{"formula": "gas-phase dissociation Zr(NH2)(NMe2) → Zr(NH2) + NMe2", "xc": "B2GP-PLYP-D3(BJ)//ωB97X-D3(BJ)", "remark": "not checked against measurements; a ground state's spin is unsure; spin-contaminated", "bond dissociation energy at 0 K [eV]": 3.86}
{"formula": "gas-phase dissociation Mo(SiMe3)F5 → Mo(SiMe3)F4 + F", "xc": "PBE0-D3(BJ)//ωB97X-D3(BJ)", "remark": "not checked against measurements; the neutral has a lower form", "bond dissociation energy at 0 K [eV]": 3.56}
{"formula": "vapor-phase elimination of atomic O from VOCl to give VCl", "xc": "r2SCAN-D4//ωB97X-D3(BJ)", "remark": "not checked against measurements", "bond dissociation energy at 0 K [eV]": 6.46}
{"formula": "the gas-phase dissociation Nb(NH2)2 → Nb(NH2) + NH2", "xc": "B2GP-PLYP-D3(BJ)//ωB97X-D3(BJ)", "remark": "not checked against measurements", "bond dissociation energy at 0 K [eV]": 4.07}
{"formula": "MnS → Mn + S (gas phase)", "xc": "PBE0-D3(BJ)//ωB97X-D3(BJ)", "remark": "not checked against measurements", "bond dissociation energy at 0 K [eV]": 3.23}
{"formula": "vapor-phase elimination of atomic Cl from MoO2Cl to give MoO2", "xc": "r2SCAN-D4//ωB97X-D3(BJ)", "remark": "not checked against measurements", "bond dissociation energy at 0 K [eV]": 4.63}
{"formula": "the gas-phase dissociation MoFCl → MoCl + F", "xc": "r2SCAN-D4//ωB97X-D3(BJ)", "remark": "not checked against measurements", "bond dissociation energy at 0 K [eV]": 5.12}
{"formula": "the gas-phase dissociation SiBr4 → SiBr3 + Br", "xc": "r2SCAN-D4//ωB97X-D3(BJ)", "remark": "not checked against measurements", "bond dissociation energy at 0 K [eV]": 3.65}
{"formula": "gas-phase dissociation Ta(NtBu)(OH)3 → Ta(NtBu)(OH)2 + OH", "xc": "r2SCAN-D4//ωB97X-D3(BJ)", "remark": "not checked against measurements", "bond dissociation energy at 0 K [eV]": 5.37}
{"formula": "gas-phase dissociation Ga(O)Me → GaMe + O", "xc": "PBE0-D3(BJ)//ωB97X-D3(BJ)", "remark": "not checked against measurements", "bond dissociation energy at 0 K [eV]": 4.26}
{"formula": "gas-phase dissociation TeHEt → TeH + C2H5", "xc": "ωB97M-V//ωB97X-D3(BJ)", "remark": "not checked against measurements", "bond dissociation energy at 0 K [eV]": 2.10}
{"formula": "vapor-phase elimination of atomic H from ZrHF3 to give ZrF3", "xc": "r2SCAN-D4//ωB97X-D3(BJ)", "remark": "not checked against measurements", "bond dissociation energy at 0 K [eV]": 3.04}